Computed values

- aqueous cleavage of the Si-As bond of SiH2(OH)-AsH2 (a cluster model of arsenic-doped silicon) by HF2⁻ with NH4⁺, associative reaction path, 1 M etchant as a preformed complex, 3 added explicit waters: r2SCAN-D4/SMD//B3LYP-D4 (remark: this method missed its lab check; the change with temperature is unreliable) log10 of the per-bond transition state theory rate in s⁻¹ at 80 °C with 1 M preformed etchant complex 4.8
- CH2CHCH on MnP-type RhSi(011) (axes b < a < c), Si termination, precovered with 10.1 Si per nm², 1.58 nm² surface supercell: rev-vdW-DF2 (remark: this method missed its lab check on clean surfaces; the search may have missed a lower arrangement of the layer) E_f (vs. CH4(g), H2(g)) 2.05 eV, coverage-induced change in adsorption energy from the clean surface (positive if weaker) -0.51 eV
- Ga-Zn-O in the amorphous phase (Ga:Zn at. ratio 5:1), O atom (of a hydroxyl; neighbours Ga at 1.90 Å (which has 4 O), Ga at 1.91 Å (4 O); H at 0.973 Å; 0.97 Å from the defect) at an O vacancy holding two H (charge +2; as one H on metal and a hydroxyl; the missing O was bonded to 2 Ga and 1 Zn; nearest metals Ga at 1.8 Å, Ga at 2.1 Å, Zn at 2.5 Å, Ga at 2.9 Å and Ga at 3.1 Å): HSE06 ΔSCF on r2SCAN geometries (remark: a learned potential made the glass; without the cell's charged background, about 0.2 eV higher per unit of positive charge) ΔBE(O 1s) relative to the O mean in the defect-free film 2.14 eV
- alpha-aluminum(III) oxide [R-3c], Ga-H pair (Ga_Al–H_i), total magnetic moment 0 μB for q = +1 and 1 μB for q = 0, metastable configuration at q = +1: HSE06 (remark: one charge is never the lowest (negative U); from an extrapolated curve; such values missed their lab check) E_rel (q = 0, from the q = +1 geometry) 4.10 eV
- the aqueous cleavage of the Si-O bond of Si(OH)2F-OH by two HF, 3 further explicit waters, etchant at 1 mol/L, its parts already together, associative path: ωB97M-V/C-PCM//B3LYP-D4 (remark: this method missed its lab check) Gibbs free energy of the reactant complex relative to the separated reactants at 25 °C 21.4 kJ mol⁻¹, free energy of activation from the separated reactants to the first transition state at 25 °C (Si–F bond formation with 4 hydrogen transfers) 53.1 kJ mol⁻¹, Gibbs free energy of the intermediate (adduct) relative to the separated reactants at 25 °C 16.6 kJ mol⁻¹, Gibbs free energy of TS2 (Si–O bond cleavage) relative to the separated reactants at 25 °C 25.5 kJ mol⁻¹, Gibbs energy ΔG of the post-reactive complex relative to the reactants at infinite separation (25 °C) -2.4 kJ mol⁻¹
- interstitial O in amorphous In-Zn oxide (In:Zn = 1:3), at a site where it rests at charge 0 as a peroxide ion, with O bonded to Zn at 2.01 Å, Zn at 2.09 Å, In at 2.21 Å, and O bonded to Zn at 1.97 Å, In at 2.15 Å, Fermi level at the conduction band minimum, against ½O2: HISS (remark: a learned potential made the glass; not checked against measurements, and a related check on crystals missed; one site in one model) E^f (q = 0) 0.55 eV, E^f (q = -2) -1.03 eV
- AlN (aluminium nitride), Ca-Li pair (Ca_Al–Li_Al), charge -2, spin 1/2, about Cs symmetry, nucleus: Al with 4 N at 1.86 to 1.90 Å, 4.5 Å from the atom with the most spin, mean of 2 alike: PBEsol on HSE06 geometries (remark: the isotropic part lacks core polarization) ²⁷Al isotropic hyperfine coupling constant 1.69 MHz, ²⁷Al anisotropic hyperfine constant b (A∥ = a + 2b) 1.16 MHz
- α-cristobalite SiO2(101) surface with 4.9 single silanol groups per nm², band of the symmetric C-H stretch of CH3 bonded to Si (2 modes per cell) at the reacting site after the step O-H* + SiMe3(OMe) → O-SiMe2(OMe)* + CH4, 1.6 nm² supercell: PBEsol (remark: not checked against measurements; the product may have lower forms; rough, from few k-points) infrared intensity per cell, sum of the two in-plane polarizations 5.6 km/mol
- SnSSe/SnS2 heterobilayer (SnSSe on top, ordered Se-Sn-S from the bottom) under interlayer sliding from AbC AbC to AbC BcA stacking, site order bottom to top, uppercase = anion, coherently strained layers: r2SCAN+rVV10 (remark: not checked against measurements) cell parameter a 3.694 Å, equibiaxial strain in the SnS2 layer 1.07 %, biaxial strain in the SnSSe layer (Se-Sn-S from the bottom) -1.12 %, magnitude of the dipole-induced potential step across an isolated SnSSe layer on this lattice 0.303 V, change in the electrostatic potential step (top vacuum minus bottom vacuum) -41.5 mV, 2D ferroelectric polarization (half the magnitude of the out-of-plane dipole change per area on switching) 0.184 pC/m
- RhAl [Pm-3m], Ca on Al's site, rich limits set by the pure elements or spontaneous vacancies, ignoring other compounds: PBEsol on r2SCAN geometries (remark: not checked against measurements) solution energy of Ca under Rh-rich conditions, relative to bulk Ca -0.17 eV, solution energy of Ca under Al-rich conditions, relative to bulk Ca 1.77 eV
- grain-boundary Ga in fcc Al, S11 (113)[1-10] symmetric tilt boundary, one impurity atom per 0.93 nm²: PBEsol (remark: only its sign in r2SCAN was checked against measurements) ΔW_sep per solute atom (Rice-Wang), solute at the most stable site of either fracture surface, negative for embrittlement -0.27 eV
- intact Si-N bond near the interface of nitrogen-treated SiO2 on Si(110), 0.2 Å into the amorphous SiO2 from interface 1, total charge 0, reaction: Si-N + H2 → Si-H + H-N: r2SCAN+rVV10 + transition-state theory with a kT/h prefactor (remark: one path at one site in one model; may include a change elsewhere in the stack; not checked against measurements) lg(kf/s⁻¹), ZPE-corrected, at 125 °C 0.2, lg(kf/s⁻¹), ZPE-corrected, at 400 °C 5.6, log10 of the backward rate constant in s⁻¹, including ZPE correction, at 125 °C -8.5, log10 of the backward rate constant in s⁻¹, including ZPE correction, at 400 °C 0.5
- gas-phase ligand exchange via proton transfer IrCl3 + HN(CH3)2 → Ir(N(CH3)2)Cl2 + HCl: CCSD(T)//ωB97X-D3(BJ) (remark: the same calculation in ωB97M-V missed its lab check on activation energies; strong spin-orbit coupling is left out; its basis overbinds saddles with such heavy atoms, so the barrier is probably too low) enthalpy of activation at 298 K (singlet pathway, from separated reactants) -16.6 kJ mol⁻¹
- amorphous 2:1:3 indium-gallium-zinc oxide, Ga atom (bonded to 4 O; 2.07 Å from the defect) at an O vacancy (charge +2; the missing O was bonded to 2 Ga and 2 Zn; nearest metals Ga at 2.1 Å, Zn at 2.2 Å, Zn at 2.4 Å, Ga at 2.4 Å and Zn at 3.2 Å): r2SCAN (remark: such values missed their lab check; a learned potential made the glass) ⁷¹Ga quadrupole coupling constant (C_Q) 32.3 MHz, EFG asymmetry parameter η 0.63
- Sn diffusion along the coincidence-site-lattice interface between Cu(111) and N-terminated WC-structured TaN(0001), 4:3 heterointerface supercell, azimuthal angle 30°, misfit strain of -0.6% and -0.6% accommodated in TaN: r2SCAN (remark: this method missed its lab check; an idealized interface) activation enthalpy of diffusion in the [-101] direction, including any defect formation enthalpy 1.01 eV, activation enthalpy of diffusion in the [1-21] direction, including any defect formation enthalpy 1.01 eV, activation energy in the easiest direction minus the bulk value -0.66 eV, effective boundary activation energy with segregation, Qgb + E_seg, minus the bulk activation energy (lowest-Q direction) -0.60 eV
- the reaction MoO2I2* → MoO2I* + I* on Mo(110) precovered with 7.1 CH3 per nm², 1.12 nm² cell: RPBE//rev-vdW-DF2 (remark: the barrier may be too high, as the path starts above the reactants' lowest state; the saddle has no imaginary mode on a rigid slab; DFT didn't follow the whole path) forward activation barrier from the adsorbed reactant 0.87 eV, saddle-point energy with respect to the gaseous reactant 0.35 eV, ΔΔE_TS (covered − clean, each vs. gas phase) 4.04 eV
- Re at the coincidence-site interface formed by Mo(110) and wurtzite-type AlN(000-1) with N termination, area per solute 0.84 nm², supercell with 6:5 surface cells, rotation angle 19.5°, in-plane strains in AlN of 1.4% and -0.6%: RPBE (remark: the same calculation in r2SCAN missed its lab check; an idealized interface, with no sites tried inside the AlN) Rice-Wang strengthening energy per solute atom (positive = strengthening, negative = embrittling), solute remaining on the Mo surface 0.04 eV
- P-doped amorphous SiO2 (PSG) with eight Si atoms for every P atom (simulation cell Si32P4O74), reaction P-O + CH3OH → P-OCH3 + H-O of one molecule with one P-O bond, single representative site, bond length 1.56 Å, bond angle 124° at the leaving O, nearest neighbors 4 O for the attacked P and 1 P and 1 Si for the leaving O: rev-vdW-DF2 on r2SCAN+rVV10 geometries (remark: not checked against measurements; the glass is a bond-switching model) energy of the pre-reaction complex relative to the gas-phase molecule and the bare glass 0.15 eV
- adsorbate-free Ge(001)-(2×1), reaction Si2H6(g) → Si2H5* + H* (dissociative adsorption; Si2H5 goes to the Ge atom and H to the B atom) at the two atoms of one dimer (bare Ge and bare B), surface cell area 2.56 nm²: r2SCAN+rVV10 (remark: not checked against measurements; one fragment hasn't reached its own site; other bonds change too) energy change on going from the separated reactants to the product -0.76 eV
- InGaZnO4 (indium gallium zinc oxide) [P2/m], Sn-O pair (Sn_In–O_i), cation-ordered model, 6-fold O-coordinated In site, mean neighbour distance 2.19 Å, spin moment 1 μB at charge 0 and 0 μB at charge -1: HISS (remark: one charge is never the lowest (negative U); it has rearranged away from the named sites; the pair isn't bound at some charges; such values missed their lab check) vertical electron photoionization energy of the defect in charge state -1 2.46 eV, vertical emission energy for recombination of a valence band hole with the defect in charge state -1 1.58 eV
- Cu [Fm-3m], Co-F pair (Co on Cu's site and F on Cu's site), 108-site supercell, 2.09 Å apart, on lattice sites 2.53 Å apart, sharing 4 host neighbours: PBEsol on rescaled r2SCAN geometries (remark: the same calculation in r2SCAN missed its lab check on indium's pairs in Cu and Ag) pair binding energy (positive when binding is favorable) -0.035 eV
- Ga-Zn-O in the amorphous phase (Ga:Zn at. ratio 2:1), H atom (neighbours Ga at 1.55 Å (which has 4 O); nearest O at 2.77 and 2.79 Å) at an O vacancy holding one H (charge +1; as H on metal; the missing O was bonded to 2 Ga and 1 Zn; nearest metals Ga at 1.7 Å, Zn at 3.0 Å, Ga at 3.0 Å, Ga at 3.2 Å and Ga at 3.5 Å): HSE06 on r2SCAN geometries (remark: such values missed their lab check, which had only other elements; a learned potential made the glass; includes a lasting rearrangement of the glass) ²H quadrupolar coupling constant (C_Q) 0.078 MHz, EFG asymmetry parameter η 0.01
- ZrO2 in the antipolar Pbca structure, dual-substituted on the cation sublattice with 6.25% Y and 3.12% Mo, cell and ions relaxed to zero stress, single Zr29Y2MoO64 SQS cell: r2SCAN+rVV10 (remark: not checked against measurements) calculated bandgap energy (counting any defect levels) 2.28 eV
- Ge(100)-(2×1) bearing one H and one SH per dimer, with the SH groups lined up along one side of the row, etch step (*Ge)2(*GeH)Ge(SH) + HBr(g) → (*Ge)2GeBr(SH) + *GeH2 (HBr breaking the Ge-Ge dimer bond), site atom Ge initially bonded to S (2.26 Å) and three Ge (2.45, 2.46, 2.50 Å), 1.28 nm² supercell: rev-vdW-DF2//r2SCAN+rVV10 (remark: not checked against measurements) ΔE_ads before reaction (negative if bound) -0.34 eV, energy change from the separated reactants to the product -0.02 eV, energy change of reaction from isolated reactants to product, best site found -0.40 eV
- AlOs [Pm-3m], neutral vacant Os site (Va_Os): RPBE on r2SCAN geometries (remark: not checked against measurements) formation energy relative to bulk Os 1.25 eV
- a rearranged form of fluorinated wurtzite ZnO(10-10), with F, after replacing 2.2 O per nm² by 2 F each, 1.34 nm² cell: r2SCAN+rVV10 (remark: a rebuilt layer, which a real surface needn't reach; from a provisional projection) mean ICOHP prior to modification of the retained back-bonds to F and O neighbours, for surface Zn later bound to 2 newly introduced F -1.93 eV, post-modification mean ICOHP of intact back-bonds to F and O at surface Zn sites with 2 added F -1.79 eV
- HfB2 (hafnium diboride) [P6/mmm], brittle cleavage parallel to the (10-10) crystallographic plane, structure type: AlB2, bulk layer spacing at the cut: 0.91 Å, terminations of the two faces: Hf/B: r2SCAN (remark: r2SCAN probably overstates the clean faces' magnetism) rigid decohesion energy at an opening of 0.15 Å 0.264 J m⁻², rigid decohesion energy at an opening of 0.3 Å 0.894 J m⁻², rigid decohesion energy at an opening of 0.45 Å 1.708 J m⁻², rigid decohesion energy at an opening of 0.56 Å 2.350 J m⁻², rigid decohesion energy at an opening of 0.6 Å 2.585 J m⁻², rigid decohesion energy at an opening of 0.8 Å 3.722 J m⁻²
- baddeleyite-type hafnium(IV) oxide, Nb-F pair (Nb_Hf–F_i), charge +1, spin 1/2, about C1 symmetry, nucleus: Hf with 7 O at 2.06 to 2.27 Å and 1 F at 2.23 Å, 2.2 Å from the atom with the most spin: DD-PBE0 on HSE06 geometries spin-up minus spin-down electron count in the atom's Voronoi cell -0.002 electrons
- B migration (outward) at NiAl(100) (Al termination), 1.5 B atoms/nm², from the lowest-energy site at a depth of 2.15–4.3 Å to the lowest-energy site within 2.15 Å below the surface: BEEF-vdW + harmonic transition-state theory on rescaled rev-vdW-DF2 geometries and vibrations (remark: not checked against measurements; run without spin, though it may be magnetic; a lower route may have been missed) lg(k/s⁻¹) at 200 °C 10.6, lg(k/s⁻¹) at 300 °C 11.0, lg(k/s⁻¹) at 400 °C 11.3
- MgO (magnesium monoxide), interstitial Cr (Cr_i), under the most favourable growth conditions for the dopant, Δμ_Cr = 0 eV relative to the elemental phase: r2SCAN with HSE06 band edges (remark: a lower state may be missing; an unsure finite-size correction; not checked against measurements) formation energy (charge +5, Fermi level at VBM) -0.20 eV, formation energy (charge +4, Fermi level at VBM) -1.18 eV
- HfHF3 + BH3 → HfH2F2 + BH2F (gas-phase ligand exchange): ωB97X-D3(BJ) 298 K reaction entropy at 1 bar 15.2 J/(mol K), zero-point energy correction to the reaction enthalpy 0.6 kJ mol⁻¹
- ordered Hf0.5Zr0.5O2 [Pc], Si-vacancy pair (Si_Hf–Va_O), 2Hf+1Zr-coordinated O site (mean 2.11 Å), net spin polarization 0 μB in the 0 charge state and 1 μB in the -1 charge state, -1 state taken in its metastable configuration: HISS (remark: it has rearranged away from the named sites; such values missed their lab check) vertical electron photoionization energy of the defect in charge state -1 1.69 eV